Computed values

NbPt2Se6 (P-3m1, trigonal), Bi on the Pt site (BiPt), 25% Bi-doped by rev-vdW-DF2 → lattice constant a 3.703 Å, mean distance from the doped site to its 6 nearest neighbours 2.866 Å, change in volume per atom 3.841 %
AgZn2 (P63/mmc, hexagonal) by r2SCAN → lattice constant a 5.087 Å, lattice constant c 8.039 Å, density 8.798 g/cm³, mean distance to the nearest neighbour 2.616 Å, shortest distance between two atoms 2.468 Å
silicon(IV) oxide (C2, monoclinic), Ga on the Si site (GaSi) (site 3 of 3), 1 out of 8 by PBE → lattice constant a 7.637 Å, lattice constant b 12.32 Å, lattice constant c 5.056 Å, mean distance from the doped site to its 4 nearest neighbours 1.843 Å, change in volume per atom 2.614 %
Si2CGe (Pmc21, orthorhombic), P on the Ge site (PGe), 25% P-doped by r2SCAN → lattice constant a 3.451 Å, lattice constant b 6.094 Å, lattice constant c 5.630 Å, mean distance from the doped site to its 4 nearest neighbours 2.319 Å, change in volume per atom -1.342 %
Bi3V3N8 (Pm, monoclinic), Si on the Bi site (Si_Bi) (site 1 of 3), 1 out of 6 by LDA → lattice constant a 7.586 Å, lattice constant b 3.249 Å, lattice constant c 8.674 Å, mean distance from the doped site to its 3 nearest neighbours 1.687 Å, change in volume per atom -0.355 %
HfSn4S10 (C2/m) by PBE+D3(BJ) → lattice constant a 22.17 Å, lattice constant b 3.649 Å, lattice constant c 8.655 Å, density 4.815 g/cm³, mean distance to the nearest neighbour 2.566 Å, β of the conventional cell 106.4 °
Zr3CN2 (P-1, triclinic), P on the C site (PC), 1 out of 4 by PBE → lattice constant a 3.319 Å, lattice constant b 5.739 Å, lattice constant c 8.772 Å, mean distance from the doped site to its 6 nearest neighbours 2.468 Å, change in volume per atom 3.490 %
HfZrTi2N2 (Cmmm) by PBEsol → lattice constant a 6.951 Å, lattice constant b 7.543 Å, lattice constant c 6.271 Å, density 7.948 g/cm³, mean distance to the nearest neighbour 2.126 Å, shortest distance between two atoms 2.083 Å
NbWGeSi3 (Pm, monoclinic), Sb on the Si site (SbSi) (next to 4 Ge, 3 Nb, 1 Si and 2 W), 1 out of 12 by PBEsol → lattice constant a 4.677 Å, lattice constant b 4.647 Å, lattice constant c 8.075 Å, mean distance from the doped site to its 10 nearest neighbours 2.761 Å, change in volume per atom 2.618 %
ordered Sn0.5Ge0.5O2 (Cmmm, orthorhombic), Cr on the Ge site (CrGe), 1 out of 4 by PBE → lattice constant a 6.526 Å, lattice constant b 6.630 Å, lattice constant c 3.094 Å, mean distance from the doped site to its 6 nearest neighbours 1.946 Å, change in volume per atom -0.016 %
ordered In0.25Ga0.75N (P3m1, trigonal) by PBE → lattice constant a 3.305 Å, lattice constant c 10.83 Å
Ca2Si3C (R32, rhombohedral) by PBE → lattice constant a 8.368 Å, lattice constant c 10.68 Å, density 2.715 g/cm³, mean distance to the nearest neighbour 2.310 Å, mean distance from C to its 3 nearest neighbours 1.972 Å
W2Ni3Si (P63/mmc) by PBE → lattice constant a 4.751 Å, lattice constant c 7.546 Å
Ga2NAs (Cm, monoclinic) by r2SCAN → lattice constant a 13.33 Å, lattice constant b 3.598 Å, lattice constant c 12.36 Å
As3SbSe3Te3 (P1), Sn substituting for As (next to 3 Se and 3 Te), 1 in 9 by PBEsol → lattice constant a 3.967 Å, lattice constant b 6.908 Å, lattice constant c 9.839 Å, mean distance from the doped site to its 6 nearest neighbours 2.972 Å, change in volume per atom 0.340 %
chalcopyrite cadmium silicon diarsenide (I-42d, tetragonal), Al on the Cd site (AlCd), 1 out of 8 by r2SCAN → lattice constant a 5.915 Å, lattice constant c 10.88 Å, mean distance from the doped site to its 4 nearest neighbours 2.501 Å, change in volume per atom -0.796 %